Task: estimate the r2SCAN+rVV10 result for Na₃MnTi₂Te₆ (space group #12).
Answer: total magnetic moment per atom 0.50 μB per atom

Q: What does r²SCAN give for CuFeIrS4 (space group Imma)?
A: The total magnetic moment per atom is 0.00 μB per atom.

Q: What does r2SCAN+U+rVV10 give for Ni₂MnCl₆ (space group #12)?
A: The total magnetic moment per atom is 0.00 μB per atom.

Q: What does r²SCAN give for NiRh₂Te₄ (space group #12)?
A: The total magnetic moment per atom is 0.00 μB per atom.

Q: What does r²SCAN give for Ag₂PdF₅ (space group #71)?
A: The total magnetic moment per atom is 0.00 μB per atom.

Task: estimate the r²SCAN result for Ti₄MnFe (space group #123).
Answer: total magnetic moment per atom 0.37 μB per atom

Q: What does r2SCAN+U give for NiTiTaO₆ (space group #102)?
A: The total magnetic moment per atom is 0.00 μB per atom.

Task: estimate the r²SCAN result for Na₂MnZr₂S₆ (space group #12).
Answer: total magnetic moment per atom 0.00 μB per atom

Q: What does r²SCAN give for K₃Ag₂F₇ (space group #68)?
A: The total magnetic moment per atom is 0.00 μB per atom.

Task: estimate the r²SCAN result for Ba₂EuTaO₆ (space group #148).
Answer: total magnetic moment per atom 0.60 μB per atom

Q: What does r²SCAN give for Ni₆RuGa (space group #69)?
A: The total magnetic moment per atom is 0.57 μB per atom.

Q: What does r²SCAN give for Mn₂Pd₃Ag (space group #123)?
A: The total magnetic moment per atom is 0.00 μB per atom.

Task: estimate the r²SCAN result for Sr4Ca3Pd2 (space group C2/m).
Answer: total magnetic moment per atom 0.00 μB per atom

Q: What does r²SCAN give for MnGaB (space group #65)?
A: The total magnetic moment per atom is 0.00 μB per atom.

Task: estimate the r2SCAN+rVV10 result for KGdAu2Sb2 (space group P-3m1).
Answer: total magnetic moment per atom 1.19 μB per atom

Task: estimate the r²SCAN result for ScZr2Pd3 (space group P4/mmm).
Answer: total magnetic moment per atom 0.00 μB per atom

Task: estimate the r2SCAN+rVV10 result for Sr₄SbS₂ (space group #63).
Answer: total magnetic moment per atom 0.00 μB per atom

Q: What does r²SCAN give for CoSe₂ (space group #12)?
A: The total magnetic moment per atom is 0.00 μB per atom.

Task: estimate the r²SCAN result for Ba₂Cu₂RhO₆ (space group #166).
Answer: total magnetic moment per atom 0.27 μB per atom

Q: What does r2SCAN+U give for Mn5VO8 (space group C2/m)?
A: The total magnetic moment per atom is 0.29 μB per atom.

Task: estimate the r²SCAN result for NpS₂ (space group #225).
Answer: total magnetic moment per atom 1.00 μB per atom

Task: estimate the r²SCAN result for Li7MnN4 (space group P42/nmc).
Answer: total magnetic moment per atom 0.00 μB per atom

Task: estimate the r2SCAN+rVV10 result for NaNpCl₄ (space group #74).
Answer: total magnetic moment per atom 0.00 μB per atom

Task: estimate the r²SCAN result for PbEu(OH)₂Br₂ (space group #8).
Answer: total magnetic moment per atom 0.88 μB per atom

Q: What does r²SCAN give for CrMn₂Co (space group #123)?
A: The total magnetic moment per atom is 1.25 μB per atom.

Task: estimate the r2SCAN+U result for Nb₄VO₁₂ (space group #1).
Answer: total magnetic moment per atom 0.06 μB per atom

Q: What does r²SCAN give for Sc₈CoAu₂ (space group #12)?
A: The total magnetic moment per atom is 0.09 μB per atom.

Q: What does r²SCAN give for Y₄CSe (space group #10)?
A: The total magnetic moment per atom is 0.00 μB per atom.

Q: What does r2SCAN+U give for Sr₂FeAlO₆ (space group #225)?
A: The total magnetic moment per atom is 0.00 μB per atom.

Q: What does r²SCAN give for CrAl₁₀ (space group #227)?
A: The total magnetic moment per atom is 0.10 μB per atom.

Task: estimate the r²SCAN result for CeNiB₄ (space group #139).
Answer: total magnetic moment per atom 0.00 μB per atom

Task: estimate the r²SCAN result for Hf₂V₃Mn (space group #166).
Answer: total magnetic moment per atom 0.27 μB per atom